Simulation summary

Task: estimate the HSE06 result for a Mg dopant on a Hf site paired with a Ti dopant on a Hf site in monoclinic HfO$_2$ (total magnetization (μB): 1 for q = -1, 0 for q = -2) (remark: one charge is never the lowest (negative U)).
Answer: mass-weighted atomic displacement between the relaxed -1 and -2 charge states 3.18 amu^½ Å and largest single-atom relaxation between charge states -1 and -2 0.16 Å

Task: estimate the LAK on r2SCAN geometries result for an O atom (bonded to 3 Ga; 2.72 Å from the defect) at an O vacancy holding one H (charge +1; as H on metal; the missing O was bonded to 3 Ga; nearest metals Ga at 1.7 Å, Ga at 1.9 Å, Ga at 2.3 Å, Ga at 3.0 Å and Ga at 3.7 Å) in Ga$_2$O$_3$ with an amorphous structure (remark: such values missed their lab check; a learned potential made the glass).
Answer: ¹⁷O C_Q 4.40 MHz

Task: estimate the rev-vdW-DF2 result for the band of the rock of CH3 bonded to N (mixed with the antisymmetric N-C stretch of CH3 bonded to N; the lower in wavenumber of 2 such; 12 modes per cell) at the reacting site after the step Ti(NMe2)4 → Ti(NMe2)3* + NMe2* on Ru(0001), with a quarter layer of O in hcp hollows (2×2) (1.0 nm² surface cell) (remark: such values missed their lab check in r2SCAN+rVV10; the product may have lower forms).
Answer: intensity-weighted band center in the harmonic approximation 1062 cm^-1

Task: estimate the rev-vdW-DF2 result for the reaction CH3N(CH3)CH2CH2N(CH2)CH2* → CH3N(CH3)CH2CH2NCH2* + CH2* on Co/Si-terminated CoSi2(110).
Answer: C-N separation at the saddle point for the dissociating bond 2.07 Å, ν$_{imag}$ of the transition state (magnitude, slab frozen) 428 cm^-1, q$_{ads}$(TS), net Bader charge -1.36 e and ZPE correction to the forward barrier -0.09 eV

Q: What does binary-encounter-Bethe (BEB) theory on G0W0 levels//ωB97X-D3(BJ) give for gaseous Ga(SH) (name: (sulfanyl)gallium) (remark: not checked against measurements)?
A: The E(σ$_{max}$) for electron-impact ionization is 60 eV.

Task: estimate the ωB97X-D3(BJ) result for the gas-phase abstraction Nb(N(CH$_3$)$_2$)5 + OH → Nb(CH$_3$NCH$_2$)(N(CH$_3$)$_2$)4 + H$_2$O.
Answer: length of the reacting C–H bond in the first reactant 1.10 Å, Mayer's bond order for the reacting carbon-hydrogen bond in the first-listed reactant 0.96, Hirshfeld charge of Nb in the first reactant 0.85 e and Hirshfeld partial charge on C at the reaction center of the first reactant -0.08 e

Task: estimate the PBEsol ΔSCF on r2SCAN+rVV10 geometries result for a surface O atom (bonded to Si, and to Zr of the adsorbate; 0.4 Å below the adsorbate-free surface's top heavy atom) beside the adsorbed product of the step O-Zr(NMe2)3* + O3 → O-Zr(NMe2)2(NMeCH2-OOOH)* (earlier: Zr(NMe2)4 binds at O-H and loses NMe2 as HNMe2) on α-cristobalite SiO2(101) with 4.9 single silanols per nm² (coverage 0.61 per nm²) (remark: its lab check passed, but had no case like this; the product may have lower forms).
Answer: O 1s binding energy (referenced to the vacuum level of the adsorbate-free surface, calibrated to one measured line) 536.38 eV and XPS chemical shift of O 1s from the substrate component -1.56 eV

Task: estimate the HSE06 on r2SCAN geometries result for Si (Fd-3m) with O on 1.56% of the Si sites (7.7×10²⁰ cm⁻³) (periodic array of neutral dopants, at the undoped r2SCAN lattice, site symmetry mm2, no spin-orbit coupling) (remark: not checked against measurements).
Answer: E$_v$(doped) − E$_v$(undoped) for the lowest sublevel of the split edge -0.148 eV, spectral weight of the lowest VBM-derived level 53 %, doping shift ΔE$_v$ of the second-lowest-energy component of the split VB edge 0.045 eV, spectral weight of the second-lowest VBM-derived level 30 %, shift on doping of the third-lowest level of the split valence band edge 1.072 eV and spectral weight of the third-lowest split valence-band-edge level 7 %

Q: What does r2SCAN+rVV10//rev-vdW-DF2 give for the reaction Cu(P(CH3)3)(Cp)* → Cu(Cp)* + P(CH3)3* on Al/Cu-terminated θ-CuAl2(101) (remark: this method puts whole depositions too far uphill; a bond is so stretched that an adsorbate may be little more than its pieces)?
A: The Δ$_r$E for separately adsorbed species is -1.02 eV.

Task: estimate the optB88-vdW on rev-vdW-DF2 geometries result for an ordered monolayer of the amine C4H11N (R-NH2 → RNH2*, R = butyl) on clean Ta(110) single-crystal surface (areal density 4.35 nm⁻², 1-molecule supercell) (remark: not checked against measurements; noisy by about 0.05 eV).
Answer: work function Φ of the uncoated substrate 4.99 eV

Q: What does rev-vdW-DF2 give for the band of the symmetric Ge-H stretch of GeH2 bonded to two Ge (one mode per cell) at the reacting site after the step Ge2H6(g) → Ge2H5* + H* (at the two atoms of one dimer (bare Ge and bare Ge)) on Si(001)-2×1 with all other surface sites capped by H (2.4 nm² surface cell) (remark: not checked against measurements; the product may have lower forms)?
A: The per-cell infrared absorption intensity for light polarized normal to the surface is 19 km/mol.

Task: estimate the DD-PBE0 on HSE06 geometries result for a Pd dopant on a Ti site in rutile (TiO$_2$) (charge +2, spin 1, about Cs symmetry, nucleus: Pd with 6 O at 1.94 to 1.97 Å, part of the defect, 1.94 Å from the atom with the most spin) (remark: transition-metal guests' couplings missed their lab check; a lower, rearranged state exists; the orbital term is left out, and may be large).
Answer: Pd-105 anisotropic hf coupling b (A$_{parallel}$ = a$_{iso}$ + 2b) -3.93 MHz

Q: What does TASK on r2SCAN geometries give for In2O3 (Ia-3) with La on 1.56% of the In sites (4.8×10²⁰ cm⁻³) (periodic array of neutral dopants, site beside 6 O, at the undoped r2SCAN lattice, site symmetry 2, no spin-orbit coupling) (remark: not checked against measurements; another form is close in energy, and other methods may prefer it)?
A: The rms electron–defect scattering matrix element of the dopant multiplied by supercell volume Ω, for q = 0.54 Å⁻¹ at 0.99 eV from the conduction band edge is 58 eV Å³.

Task: estimate the rev-vdW-DF2 result for Si$_3$H$_8$ on the PF$_3$-modified NiSi$_2$(111) slab (silicon termination, initial PF$_3$ surface density 1.7 per nm²) (supercell area of 1.15 nm²).
Answer: silicon–hydrogen bond length in the adsorbate 1.50 Å and d_Si–Si of the adsorbed species 2.35 Å

Task: estimate the RPBE on rescaled r2SCAN geometries result for Br trapped at a vacancy of Si in orthorhombic TiSi (space group Pnma, orthorhombic) (Br adjacent to 5 Ti and 2 Si, including the cost of creating the vacancy, HBr as Br source with H$_2$ as by-product, elemental reservoir for the removed Si) (remark: not checked against measurements).
Answer: E$_{sol}$ (no ZPE) 3.64 eV and ΔE$_{sol}$ (with r2SCAN ZPE correction) 3.66 eV

Q: What does r2SCAN give for Os migration by the interstitial mechanism in RuSi (space group Pm-3m)?
A: The QTAIM (Bader) net atomic charge of Os at the saddle point is -1.44 e, the m_Os at the TS is 0 μ_B, the V$_{rel}$ (saddle point) is 30.6 Å³, the nearest osmium-silicon distance at the transition state is 2.16 Å and the nearest osmium-ruthenium distance at the transition state is 2.27 Å.

Q: What does binary-encounter-Bethe (BEB) theory on G0W0 levels//ωB97X-D3(BJ) give for gaseous SiF3(NMe2) (name: (dimethylamino)trifluorosilane) (remark: not checked against measurements)?
A: The E(σ$_{max}$) for electron-impact ionization is 92 eV.

Q: What does B3LYP-D4/C-PCM give for the first transition state in the aqueous cleavage of the Si-Si bond of SiH3-SiH3 (a cluster model of silicon) by HF (2 further explicit waters, etchant at 1 mol/L, associative path; at this point: Si-F forms and 2 H transfers)?
A: The d(Si–Si) for the bond to the leaving group is 2.480 Å, the magnitude of the imaginary vibrational frequency is 77 cm^-1, the Si···F distance for the bond being formed is 1.796 Å and the angle between the forming bond and the leaving-group bond is 174 degrees.

Task: estimate the PBEsol on HSE06 geometries result for a Si antisite on the Hf site paired with an O vacancy in zircon-type HfSiO$_4$ (charge -1, spin 1/2, about C1 symmetry, nucleus: Hf with 7 O at 2.06 to 2.32 Å, 3.92 Å from the atom with the most spin) (remark: the isotropic part lacks core polarization).
Answer: Hf-177 isotropic HFCC 2.67 MHz and axial part (A∥ − A$_{iso}$)/2 of the ¹⁷⁷Hf hyperfine tensor 1.00 MHz

Task: estimate the r2SCAN result for a Ga atom (with a share of the trapped electrons; neighbours O at 1.90, 1.91, 1.94 and 2.24 Å; nearest metal Ga at 2.76 Å; 1.72 Å from the defect) at an O vacancy with one H 2.4 Å away (charge -1; as H on metal; the missing O was bonded to 3 Ga; the metals nearest to the vacant site are Ga at 1.5 Å, Ga at 1.7 Å, Ga at 2.1 Å, Ga at 3.1 Å and Zn at 3.4 Å) in gallium zinc oxide (amorphous, 5 Ga per 1 Zn) (remark: not checked against measurements; a learned potential made the glass; metals trap two of the electrons; without the cell's charged background, about 0.2 eV higher per unit of positive charge; with the core hole its sign may differ).
Answer: initial-state ΔBE(Ga 1s) vs. the Ga mean in the defect-free film 0.07 eV and change in the atom's initial-state Ga 1s binding energy on introducing the defect 0.03 eV

Task: estimate the RPBE//rev-vdW-DF2 result for AlCl₃ adsorbed on the Al-terminated Al₃Ta(110) surface pre-covered by 8.6 F nm⁻² (1.4 nm² cell) (remark: the same calculation in rev-vdW-DF2 missed its lab check on clean surfaces; the surface itself rearranges).
Answer: binding energy to the surface (negative if bound) -0.44 eV

Task: estimate the DD-PBE0 on HSE06 geometries result for a C dopant on an O site paired with a Ca dopant on a Zr site in monoclinic ZrO$_2$ (charge -1, spin 1/2, on the O site with 3 Zr at a mean 2.09 Å, about C1 symmetry, nucleus: Zr with 6 O at 2.05 to 2.31 Å and 1 C at 2.25 Å, 2.25 Å from the atom with the most spin) (remark: the isotropic part lacks core polarization).
Answer: b(⁹¹Zr) (axial hf coupling, A∥ = a + 2b) -1.64 MHz

Q: What does r2SCAN+rVV10 give for the reaction Mg-O + NH3 → Mg-NH2 + H-O of one molecule with one Mg-O bond in amorphous MgSiO3 (at one 1.97 Å bond picked for a low transition state, with the attacked Mg bonded to 4 O, and the leaving O to 1 Si and 2 Mg at angles of 91° and 141° to the bond) (remark: a learned potential made the glass; other bonds change too; the attacked bond doesn't fully break)?
A: The zero-point energy (ZPE) contribution to the transition state energy, referenced to the isolated molecule and the empty glass is 0.08 eV and the ΔZPE of reaction (vs. free molecule + bare glass) is 0.10 eV.

Q: What does rev-vdW-DF2 give for an ordered monolayer of the carboxylic acid C9H18O2 (R-COOH → RCOO* + H*, R = octyl, H* on a surface anion) on clean wz-ZnO(10$\bar{1}$0) surface (remark: not checked against measurements; a small difference, which magnifies errors)?
A: The reaction energy per additional molecule as coverage goes from 2.98 to 3.98 nm⁻² (negative if favourable) is -1.8 eV and the reaction energy per additional molecule as coverage goes from 3.98 to 4.47 nm⁻² (negative if favourable) is -1.8 eV.

Task: estimate the r2SCAN on r2SCAN+rVV10 geometries result for the reaction Ti-O + HCl → Ti-Cl + H-O of one molecule with one Ti-O bond in amorphous-phase SrTiO$_3$ (at one 1.78 Å bond picked for a low product, with the attacked Ti bonded to 4 O, and the leaving O to 1 Ti and 3 Sr at angles of 91°, 107° and 148° to the bond) (remark: the same calculation in r2SCAN+rVV10 missed its lab check on reaction energies; a learned potential made the glass; other bonds change too; the search is unsure in glasses with a metal; the molecule falls apart with no barrier; the attacked bond doesn't fully break; includes a lasting rearrangement of the glass).
Answer: ΔE$_r$ with respect to the isolated gas molecule and the empty glass host (exothermic if < 0) -1.19 eV

Q: What does HSE06 on r2SCAN geometries give for an O atom (bonded to 4 In; 3.91 Å from the defect) at interstitial H (charge -1; as a hydroxyl; nearest metals Ga at 2.4 Å, In at 2.5 Å, In at 2.8 Å, In at 3.0 Å and In at 3.6 Å) in amorphous In-Ga-Zn oxide (In:Ga:Zn = 3:2:1) (remark: such values missed their lab check; a learned potential made the glass; it may ionize in a larger cell; metals trap two of the electrons, and in HSE06 such forms are almost never as stable as charge +1)?
A: The ¹⁷O C_Q is -1.57 MHz.

Task: estimate the r2SCAN ΔSCF result for a B antisite on the N site paired with a Be dopant on a B site in h-BN (space group P6$_3$/mmc, hexagonal) (at the measured lattice, charge +3, atom: Be with 3 N at 1.73 to 1.78 Å and 1 B at 2.00 Å, part of the defect) (remark: such values missed their lab check, which had only other elements).
Answer: Be 1s core-level binding energy shift relative to substitutional Be on the B site in charge state -1 8.00 eV

Task: estimate the r2SCAN on HSE06 geometries result for an As antisite on the Ga site paired with an O dopant on an As site in GaAs (charge 0, spin 1/2, about C3v symmetry, nucleus: Ga with 1 O at 1.98 Å and 3 As at 2.45 to 2.51 Å, 3.82 Å from the atom with the most spin, mean of 3 alike) (remark: this charge is never the stable one; the cell is far too small for this state; the isotropic part lacks core polarization; in a test radical the isotropic part was over 25% off the all-electron value).
Answer: isotropic hyperfine parameter a(⁶⁹Ga) 421 MHz and ⁶⁹Ga anisotropic hyperfine parameter b (A∥ = a + 2b) 5.76 MHz

Task: estimate the r2SCAN on HSE06 geometries result for F on O's site next to Ge on Al's site in α-Al2O3 (space group R-3c) (charge -1, spin 1/2, about C1 symmetry, nucleus: O with 4 Al at 1.88 to 1.96 Å, 2.91 Å from the atom with the most spin) (remark: this charge is never the stable one; in a test radical the isotropic part was over 25% off the all-electron value).
Answer: Fermi contact hyperfine coupling a$_{iso}$ of ¹⁷O -58.4 MHz and axial component of the ¹⁷O hyperfine tensor, (A∥ − A$_{iso}$)/2 -5.64 MHz

Task: estimate the ωB97M-V//ωB97X-D3(BJ) result for the post-reactive complex in the gas-phase abstraction reaction of MoCl$_4$ with GeH$_3$ to give MoCl$_3$ and GeH$_3$Cl (spin quartet) (remark: not checked against measurements).
Answer: relative enthalpy at 298 K (vs. separated reactants) -115.5 kJ mol⁻¹

Q: What does ωB97X-D3(BJ) give for the transition state of the gas-phase abstraction Sc(Me-amd)Cp2 + CH3 → Sc(CH3NC(CH2)NCH3)Cp2 + CH4 (doublet path; Me-amd: N,N'-dimethylacetamidinate)?
A: The magnitude of the imaginary vibrational frequency is 1741 cm^-1, the Hirshfeld group charge Q of the atoms originating from the first reactant is -0.02 e and the spin density summed over the first reactant's atoms is 0.47.

Q: What does LC-ωPBE-D3(BJ)/SMD//B3LYP-D4 give for the reaction of the F⁻ anion with Si(OH)$_2$F–OSiH$_3$ (model compound for SiO$_2$) that cleaves the Si–O linkage in water (no extra explicit waters, [etchant] = 1 mol/L, by an associative mechanism) (remark: this method missed its lab check; with so few waters the separated reactants lie too high, so the etchant seems too reactive)?
A: The Gibbs free energy of the reactant complex relative to the separated reactants at 25 °C is -47.5 kJ mol⁻¹, the G(TS1) − G(separated reactants) for Si–F formation at 25 °C is -24.2 kJ mol⁻¹, the free energy of the adduct intermediate relative to the isolated reactants at 25 °C is -72.1 kJ mol⁻¹, the free energy of the second transition state (Si–O bond breaking) relative to the isolated reactants at 25 °C is 2.7 kJ mol⁻¹ and the relative Gibbs energy of the post-reaction complex (25 °C, separated reactants as zero) is -34.3 kJ mol⁻¹.